Computed values

Fe3CoNi6 (space group P21/m), (010) facet, film thickness 6.0 Å by r2SCAN -> density of states within about 0.2 eV of the Fermi level 0.732 states/eV per atom, spin polarisation near the Fermi level -59.96 %, largest spin moment on one atom 3.214 μB
IrNiSi (space group F-43m) by BLYP -> density of states within about 0.2 eV of the Fermi level 0.417 states/eV per atom, mean Fermi velocity 6.968 10⁵ m/s